{"formula": "Al4HfZrC5", "sg": "R3m", "xc": "PBE", "lattice constant a [Å]": 3.341, "lattice constant c [Å]": 41.06, "density [g/cm³]": 5.494, "mean distance to the nearest neighbour [Å]": 2.092, "shortest distance from Al to its first shell of neighbours [Å]": 1.949, "longest distance from Al to its first shell of neighbours [Å]": 2.192}
{"formula": "cubic perovskite sodium tantalate", "case": "uniaxial strain ε = +3% along [001]", "xc": "PBE", "lowest optical phonon at the zone centre (negative if imaginary) [cm⁻¹]": -201.2}
{"formula": "HfNb2WN4", "sg": "Pmm2", "case": "+1.5% biaxial strain in the (001) plane, other dimensions held", "xc": "PBEsol", "density of states within about 0.2 eV of the Fermi level [states/eV per atom]": 0.208, "energy relative to the unstrained cell [meV/atom]": 11.07, "mean in-plane stress, positive in tension [GPa]": 11.21}
{"formula": "Al₄AsPSb₂", "sg": "No. 6", "case": "at 4.5 GPa", "xc": "PBE", "lattice constant a [Å]": 5.756, "lattice constant b [Å]": 4.097, "lattice constant c [Å]": 8.227, "density [g/cm³]": 3.915, "mean distance to the nearest neighbour [Å]": 2.439, "shortest distance from As to its first shell of neighbours [Å]": 2.427}
{"formula": "MnSi₂Ti", "sg": "No. 4", "xc": "PBEsol", "magnetic moment [μB per atom]": 0.12}
{"formula": "ordered Ge₀.₇₅Si₀.₂₅O₂", "sg": "No. 12", "case": "+2% strain along [001], no Poisson relaxation", "xc": "PBE", "calculated smallest direct gap [eV]": 1.715}
{"formula": "CsP₂Sb", "sg": "No. 227", "xc": "LDA", "volume [Å³ per atom]": 45.1}
{"formula": "KLiN₂Sn", "sg": "No. 115", "case": "+1% (100) biaxial strain, out-of-plane dimension fixed", "xc": "PET-OMat-S (machine-learned potential)", "remark": "without LO-TO splitting", "highest zone-center phonon [cm⁻¹]": 519}
{"formula": "Pb2B2O5", "sg": "P-1", "xc": "PBE", "calculated band gap [eV]": 2.69}
{"formula": "KMn₇O₁₂", "sg": "No. 204", "xc": "PBE+U", "magnetic moment [μB per atom]": 1.30}
{"formula": "CoMgO₂", "sg": "No. 47", "case": "ε_biax = +1% in the (100) plane", "xc": "rigid-ion Morse (force field)", "energy relative to the unstrained cell [meV/atom]": 1.941, "mean in-plane stress, positive in tension [GPa]": 3.219}
{"formula": "NbO₅W", "sg": "No. 26", "xc": "revTPSS", "remark": "doubtful: it includes the strain energy of another functional's geometry", "formation energy [eV per atom]": -2.01}